Simulation summary

formula  symmetry  system  theory  remark  result
solid In(C13H30N3S)(Me)2 (C13H30N3S has SMILES CC(C)(C)N=S(C)(=NC(C)(C)C)[N-]C(C)(C)C)  -  molecular crystal (hypothetical), prototype: Al analogue, space group: P21/c, f.u. per primitive cell: 8, disorder: approximated by an ordered model  rev-vdW-DF2  the real compound may be bridged, and far less volatile  density 1.328 g/cm³; lattice constant along the unique axis 16.174 Å
fluorinated α-Al2O3(0001), with 15.3 bridging F per nm²  -  band of the Al-F stretch of F bonded to two Al (mixed with the symmetric Al-F stretch of F bonded to two Al; motion of the slab's own bonds; 20 modes per cell), 1.4 nm² cell  r²SCAN+rVV10  such values missed their lab check in r2SCAN+rVV10  harmonic wavenumber (intensity-weighted mean) 651 cm-1
hydroxylated β-Ga2O3(010) at a terminal OH coverage of 5.8 nm⁻² and a bridging OH coverage of 5.8 nm⁻²  -  Si atom (in Cl5Si2; bonded to 3 Cl and Si) of the adsorbed product of the step O-H* + Si2Cl6 → O-Si(SiCl3)Cl2* + HCl (SiCl3 = trichlorosilyl), adsorbed at an areal density of 0.73/nm²  PBEsol ΔSCF on r²SCAN+rVV10 geometries  its lab check passed, but had no case like this; the product may have lower forms  core-level Si 2p3/2 binding energy (from the vacuum level of the adsorbate-free surface, calibrated to one measured line) 107.47 eV
splitting of surface-bound CoCl2 into surface-bound CoCl and Cl on the Co/Si-terminated (100) face of CoSi already carrying 6.8 CH3 adsorbates per square nanometer  -  periodic surface cell of 1.17 square nanometres  RPBE//rev-vdW-DF2  the barrier may be too high, as the path starts above the reactants' lowest state; the layer rearranges into a higher form than its reference, and a lower one may exist  energy of the transition state relative to the gas-phase reactant -0.37 eV; energy of the transition state less that on the clean surface, both relative to the gas 1.74 eV
wurtzite GaN  P63mc  Li on Ga's site next to Sn on Ga's site, charge -1, atom: Li with 4 N at 2.00 to 2.05 Å, part of the defect  HSE06 ΔSCF on r²SCAN geometries  such values missed their lab check, which had only other elements  core-level Li 1s binding-energy shift (relative to Li on Ga's site at charge -2) 0.43 eV
c-silicon  -  sulfur substitutional neighboring a tellurium substitutional, net magnetization 1 μB (q = +1), 0 μB (q = 0)  DFT-HSE06  depends on the cell's size  transition level above valence band (+1/0) 1.06 eV; transition level below conduction band (+1/0) 0.07 eV
ferroelectric orthorhombic hafnia  -  zirconium substitutional on hafnium, net magnetization 0 μB (q = 0), 1 μB (q = -1)  DD-r²SCAN  such values missed their lab check  vertical photoionization energy (electron release from charge -1) 1.78 eV; vertical emission energy if radiative (hole capture at charge -1) 5.09 eV
amorphous In-Ga oxide (In:Ga = 1:5)  -  O atom (bonded to 3 Ga; 3.93 Å from the defect) at interstitial H (charge -1; as H on metal; nearest metals Ga at 1.6 Å, Ga at 1.9 Å, Ga at 2.6 Å, Ga at 2.9 Å and Ga at 3.0 Å)  DFT-r2SCAN  not checked against measurements; a learned potential made the glass; usually not the lowest form at this charge; without the cell's charged background, about 0.2 eV higher per unit of positive charge; with the core hole its sign may differ  initial-state O 1s binding-energy shift (relative to its element's mean in the defect-free film) 0.25 eV; initial-state O 1s binding-energy shift (relative to the same atom without the defect) -0.01 eV
amorphous In-Ga-Zn-O (In:Ga:Zn = 3:1:1)  -  O atom (bonded to 2 In and 2 Ga; to 2 In and 1 Ga without the defect; 3.16 Å from the defect) at interstitial H (charge +1; as a hydroxyl; nearest metals Zn at 2.3 Å, In at 2.6 Å, In at 2.6 Å, In at 2.6 Å and In at 3.0 Å)  DFT-r2SCAN  such values missed their lab check; a learned potential made the glass; the structure isn't a minimum in HSE06; includes a lasting rearrangement of the glass  quadrupole coupling C_Q of ¹⁷O 4.24 MHz; field-gradient asymmetry η 0.63
the gas-phase protolysis Ni(tmeda)Cl2 + HN(CH3)2 → Ni(N(CH3)2)(tmeda)Cl + HCl  -  tmeda: tetramethylethylenediamine  ωB97X-D3(BJ)  -  Ni-Cl distance (reacting bond in the first reactant) 2.21 Å; Ni-Cl Mayer bond order (reacting bond in the first reactant) 0.83; Hirshfeld charge on the Ni in the first reactant 0.28 e; H-N distance (reacting bond in the second reactant) 1.01 Å; H-N Mayer bond order (reacting bond in the second reactant) 0.98
palladium  Fm-3m, #225  In_Pd at the 1/2⟨110⟩ edge dislocation, b = 1/2⟨110⟩, line direction ⟨112⟩, slip plane (111), defect spacing of 9.5 Å along the line  DFT-PBEsol  -  distance from In to its nearest atom (at the core) 2.72 Å; Löwdin charge of In (at the core) -0.54 e; distance of its best site from the core's centre 3.5 Å; excess Voronoi volume of its best site in the clean core 3.8 %
aqueous Ge(OH)3-OGe(OH)3 + HF reaction (Ge–O cleavage, GeO2 cluster model)  -  4 additional explicit H₂O, etchant at 1 mol L⁻¹, associative reaction path  PBE0-D3(BJ)/SMD//B3LYP-D4  this method missed its lab check; the change with temperature is unreliable  log10 of the Eyring rate per bond in s⁻¹ (80 °C, 1 mol/L of etchant) 5.5
clean β-Si3N4(0001) surface  -  Cl atom (bonded to Si; Cl-Si 2.20 Å) of intact adsorbed Si2Cl6, adsorbed at an areal density of 0.67/nm²  HSE06 ΔSCF on r²SCAN+rVV10 geometries  not checked against measurements; the surface is metastable, as it has a lower form; partly dissociated, with a bond stretched by over 18%; at best metastable, as a reacted form is lower  core-level Cl 2p3/2 binding-energy shift (relative to Cl bonded to Si in gaseous Si2Cl6) -2.84 eV
Si(CH3)2(OC(CF3)(CHC(CF3)(O))) on a (111)-oriented copper surface  -  -  rev-vdW-DF2  this method missed its lab check  formation energy (against CH4(g), SiH4(g), H2O(g), HF(g) and H2(g)) 8.95 eV
a-Ga-Zn-O (cation ratio Ga:Zn = 1:5)  -  O atom (bonded to 1 Ga and 2 Zn; 1.78 Å from the defect) at interstitial H (charge -1; as a hydroxyl; nearest metals Zn at 2.5 Å, Zn at 2.5 Å, Zn at 2.8 Å, Zn at 2.9 Å and Ga at 3.0 Å)  HSE06 on r²SCAN geometries  such values missed their lab check; a learned potential made the glass; metals trap two of the electrons, and in HSE06 such forms are almost never as stable as charge +1; includes a lasting rearrangement of the glass  quadrupole coupling C_Q of ¹⁷O 3.24 MHz
oxygen vacancy (V_O) close to the interface between amorphous ZrO2 and amorphous SiO2  -  interface 2, depth 3.0 Å into a-ZrO2, 4 zirconium neighbors  HISS  one site in one model; a metastable level in HSE06; the glass itself may hold the carrier; the same calculation in HSE06 missed its lab check  transition level above valence band of amorphous ZrO2 (+1/0) 5.07 eV
substitutional N on the Si sublattice with added H, close to the interface of SiO2 on Si(001) (model 3)  -  0.8 Å deep in a-SiO2, measured from interface 1  TASK  one site in one model; one charge is only metastable; the same calculation in HSE06 missed its lab check  transition level above valence band of Si (0/-1) 1.13 eV
O_i near the SiO2/Si3N4 interface  -  d = 1.4 Å from interface 2 into a-Si3N4, bonding: 2 Si (q = +2), 2 Si (q = -2)  DFT-HSE06  one site in one model; a metastable level; the glass itself may hold the carrier; its depth differs with its charge; this method missed its lab check  vertical level above valence band of amorphous Si3N4 (charge -1 to -2) 1.76 eV; relaxation energy after the vertical transition (charge -1 to -2) 1.08 eV; mass-weighted displacement ΔQ between the charge states (-1/-2) 2.2 amu^½ Å
solid CuCl  F-43m  etch reaction CuCl(s) + Hdmae(g) → Cu(dmae)(g) + HCl(g) (dmae = 2-dimethylaminoethoxide)  ωB97M-V//r²SCAN+rVV10  only r2SCAN+rVV10 has a lab check's verdict  overall reaction energy per atom removed 3.28 eV
SiH3SiH2SiH2 on Mo3Si(110) with Si termination and an F precoverage of 14.8 per nm²  -  periodic surface cell of 1.35 square nanometres  optB88-vdW//rev-vdW-DF2  the same calculation in rev-vdW-DF2 missed its lab check on clean surfaces; the surface itself rearranges; the layer rearranges into a lower form than its reference; the layer has a lower arrangement that the search missed; may include a further rebuilding of the surface  formation energy (against SiH4(g) and H2(g)) -0.34 eV
monoclinic zirconium dioxide  P2_1/c, #14  barium substitutional on zirconium, charge -1, spin 1/2, about C1 symmetry, nucleus: O with 1 O at 2.05 Å and 4 Zr at 2.14 to 2.74 Å, with the most spin  PBEsol on HSE06 geometries  this charge is never the stable one  isotropic ¹⁷O hyperfine coupling a -62.9 MHz; axial ¹⁷O hyperfine coupling b (A∥ = a + 2b) -73.8 MHz; quadrupole coupling eQVzz/h of ¹⁷O -6.29 MHz; net spin on the atom (in its Voronoi cell) 0.467 electrons
pristine tungsten (110) substrate  -  surface W atom (bonded to 10 W, and to O and C of the adsorbate; 0.1 Å above the adsorbate-free surface's top heavy atom; one of 3 alike) beside intact adsorbed W(CO)6, adsorbed at an areal density of 0.88/nm²  r²SCAN ΔSCF on r²SCAN+rVV10 geometries  its lab check passed, but had no case like this; partly dissociated, with a bond stretched by over 18%; at best metastable, as a reacted form is lower  core-level W 4f7/2 binding energy (from the Fermi level, calibrated to one measured line) 31.51 eV; core-level W 4f7/2 binding-energy shift (relative to the substrate's own line) 0.12 eV; initial-state part of the W 4f7/2 shift (relative to the substrate's own line) 0.24 eV; final-state (screening) part of the W 4f7/2 shift (relative to the substrate's own line) -0.12 eV
α-quartz SiO2(10-10) with 7.6 vicinal silanols per nm², after replacing 5.3 OH per nm² by Cl  -  reaction OH(surface) + HCl(g) → Cl(surface) + H2O(g), 1.31 nm² cell  RPBE//r²SCAN+rVV10  not checked against measurements  mean reaction energy (from zero up to this coverage) 0.48 eV; mean reaction energy (from 2.3 per nm² up to this coverage) 0.46 eV
dimerized Ge(100) (2×1) with a single H chemisorbed on every dimer atom  -  recoil ejection of Ge from the surface, Ge pushed directly away from the surface along its normal, 4 Ge-Ge bonds holding it, 2.72 Å beneath the uppermost atom, 1.28 nm² cell at 0 K  HSE06 on r²SCAN geometries  the same calculation in r2SCAN missed its lab check on differences between elements' cohesive energies  frozen-atom removal energy (to take neutral Ge far away with every atom frozen) 7.74 eV
near-interface C_Hf in an a-HfO2/a-InGaZn4O7 stack  -  1.2 Å into the amorphous HfO2 from interface 1, at a site bonded to 5 O, Fermi level at the VBM of amorphous InGaZn4O7, against graphite and hcp Hf  HISS  one site in one model; a hybrid's energy for a metal is a doubtful reference; not checked against measurements  formation energy (charge 0) 7.15 eV
cassiterite (tin dioxide)  -  gallium substitutional on tin neighboring a zinc substitutional on tin, charge -2, spin 1/2, about Cs symmetry, nucleus: Sn with 6 O at 1.99 to 2.14 Å, 2.14 Å from the atom with the most spin  PBEsol on HSE06 geometries  the isotropic part lacks core polarization  isotropic ¹¹⁹Sn hyperfine coupling a 208 MHz; axial ¹¹⁹Sn hyperfine coupling b (A∥ = a + 2b) 5.97 MHz
substrate-free ZrO2 film 6 cation layers thick, cut parallel to the (001) plane of the monoclinic P21/c crystal  -  unpassivated slab, 2×1 in-plane supercell, 1 Mg in place of Zr and 1 missing O per 54 Å², dopants in the second cation plane  LDA on r²SCAN+rVV10 geometries  not checked against measurements  solution energy (taking up rock-salt MgO and giving off monoclinic ZrO2) 0.982 eV per Mg; change on doping in the vacuum-level step (face near the dopants minus far face) -0.11 eV
Nb2O5 in the amorphous state  -  reaction Nb-O + HCl → Nb-Cl + H-O of one molecule with one Nb-O bond, attack on the Nb of an NbO5 unit at one 2.09 Å bond chosen for a low saddle point, leaving O shared by 2 Nb with a bridging angle of 127°  PBE0-D3(BJ) on r²SCAN+rVV10 geometries  the same calculation in r2SCAN+rVV10 missed its lab check on reaction energies; a learned potential made the glass; other bonds change too; the search is unsure in glasses with a metal; the molecule falls apart with no barrier; the attacked bond doesn't fully break  reaction energy (from the free gas and the empty glass, negative if favourable) -1.06 eV
La2Si2O7 in the amorphous state  -  reaction Si-O + HCl → Si-Cl + H-O of one molecule with one Si-O bond, at one 1.63 Å bond picked for a low product, with the attacked Si bonded to 4 O, and the leaving O to 1 Si and 3 La at angles of 86°, 89° and 155° to the bond  r²SCAN+rVV10  this method missed its lab check on reaction energies; a learned potential made the glass; other bonds change too; the search is unsure in glasses with a metal; the molecule falls apart with no barrier; includes a lasting rearrangement of the glass  reaction energy (from the free gas and the empty glass, negative if favourable) -0.06 eV
gaseous RuCl3(NH2)  -  name: amidotrichlororuthenium  binary-encounter-Bethe (BEB) theory on G0W0 levels//ωB97X-D3(BJ)  not checked against measurements  electron-impact ionization rate coefficient (Maxwellian electrons, kT = 2 eV) 5.2e-16 m³/s; electron-impact ionization rate coefficient (Maxwellian electrons, kT = 3 eV) 4.3e-15 m³/s; electron-impact ionization rate coefficient (Maxwellian electrons, kT = 5 eV) 2.8e-14 m³/s; electron-impact ionization rate coefficient (Maxwellian electrons, kT = 10 eV) 1.4e-13 m³/s
reaction Ti(CH3CH(CH3)O)3* → TiO(CH3CH(CH3)O)2* + CH3CHCH3* on N/Ti-terminated TiN(100)  -  -  rev-vdW-DF2  this method puts whole depositions too far uphill  reaction energy (each species adsorbed separately) -0.62 eV
luzonite-type Ga0.75Al0.25As  -  rhodium substitutional on aluminum, ordered phase of the alloy  r²SCAN with HSE06 band edges  less sure for a partly filled d or f shell; a lower state may be missing; a charge may not be stable  transition level above valence band (+1/0) 0.65 eV; transition level below conduction band (+1/0) 1.02 eV; transition level above valence band (0/-1) 0.77 eV; transition level below conduction band (0/-1) 0.90 eV